Al$_2$Si$_2$TeS [P2/m]
functional: DFT-LDA
CBM effective mass: 0.35 m_e

Cs$_2$HgGeCl$_6$ [Fm-3m]
functional: DFT (PBEsol)
CBM effective mass: 0.22 m_e

CaFeS$_2$O$_8$ [C2/m]
functional: AM05+U+SOC
remark: doubtful
CBM effective mass: 8.64 m_e

Cd6PbTe7 [R3m]
functional: vdW-DF-cx
CBM effective mass: 0.13 m_e

Al2Se2Te [I41md]
functional: DFT (r2SCAN)
CBM effective mass: 0.43 m_e

ordered Ga$_{0.8}$Al$_{0.2}$Sb [R3m]
functional: DFT (r2SCAN)
CBM effective mass: 0.04 m_e

BaPtF [R-3m]
functional: BLYP
CBM effective mass: 0.34 m_e

Mg2CdZn3S6 [P3m1]
functional: DFT-LDA
CBM effective mass: 0.24 m_e

LiBrF$_4$ [I-4]
functional: DFT (PBEsol)
CBM effective mass: 2.36 m_e

Bi$_4$Te$_4$SeS [P2/m]
functional: r²SCAN+rVV10
CBM effective mass: 0.11 m_e

Zn$_2$Hg$_4$Se$_3$S$_3$ [P1]
functional: hybrid DFT (HSE06)
CBM effective mass: 0.08 m_e

Ba$_4$P$_2$S [Cmce]
functional: DFT (PBEsol)
CBM effective mass: 0.22 m_e

K$_2$OsO$_2$Br$_3$Cl [Fmm2]
functional: DFT (r2SCAN)
remark: doubtful
CBM effective mass: 0.90 m_e

ordered Mg$_{0.5}$Zn$_{0.5}$O [R3m], +2% biaxial strain in the (0001) plane, other dimensions held
functional: DFT (PBEsol)
CBM effective mass: 0.23 m_e

BSeF [P3m1]
functional: HSE06+D3(BJ)
remark: doubtful
CBM effective mass: 0.38 m_e

NaAlSe$_2$ [P-3m1]
functional: PBEsol+SOC
CBM effective mass: 0.40 m_e

ZrTiN2O [C2/m]
functional: DFT (r2SCAN)
remark: doubtful
CBM effective mass: 0.94 m_e

Rb2PbCl6 [P-3m1]
functional: DFT (PBEsol)
CBM effective mass: 0.49 m_e

Ga$_2$Al$_3$PAs$_4$ [R3m]
functional: WC
CBM effective mass: 0.35 m_e

Mg$_2$PAt [I-42d]
functional: DFT (r2SCAN)
CBM effective mass: 0.17 m_e

ordered Sc$_{0.5}$In$_{0.5}$N [P4/nmm]
functional: SCAN
CBM effective mass: 0.35 m_e

BaZnPH [P3m1]
functional: DFT (PBEsol)
CBM effective mass: 0.21 m_e

Na4CdN2 [R-3m]
functional: rMS-RPBEl
CBM effective mass: 0.22 m_e

Hf$_2$SnSiO$_8$ [I-4m2]
functional: DFT (r2SCAN)
CBM effective mass: 0.58 m_e

Zn$_5$S$_2$SeTe$_2$ [R3m]
functional: DFT-LDA
remark: doubtful: the gap is so narrow that the bands may be inverted
CBM effective mass: 0.10 m_e

KNa2PO4 [I-42m]
functional: DFT (r2SCAN)
CBM effective mass: 0.50 m_e

AgCdI$_3$ [C2/m]
functional: DFT (r2SCAN)
CBM effective mass: 0.25 m_e

SrLaAsS [R3m]
functional: DFT (PBEsol)
CBM effective mass: 0.31 m_e

NaAg$_3$HfS$_4$ [P-43m]
functional: TASK
CBM effective mass: 0.38 m_e

Ba3SrSn2S8 [C2]
functional: DFT (r2SCAN)
CBM effective mass: 0.54 m_e

Ca$_2$MgAsClI$_2$ [Pm]
functional: PBEsol+U
CBM effective mass: 0.33 m_e

HgCd3S2Se2 [Pmm2]
functional: DFT (r2SCAN)
CBM effective mass: 0.08 m_e